First-principles data

| Compound | Symmetry | System | Theory | Density of states N(E) averaged over approximately EF ± 0.4 eV [states/eV per atom] |
|---|---|---|---|---|
| Ag3Te | C2/m | neutral Te interstitial, 32-atom cell | LDA | 0.272 |
| NbVAl₆ | P4/mmm | neutral Al vacancy defect (Va_Al) (next to 8 Al, 2 Nb and 2 V), 32-atom cell | SCAN+rVV10 | 0.426 |
| A15 V3Pt | Pm-3n | - | r²SCAN+rVV10 | 1.140 |
| AgCu4Sn | F-43m | In substituting for Sn, 1 in 4 | WC | 0.370 |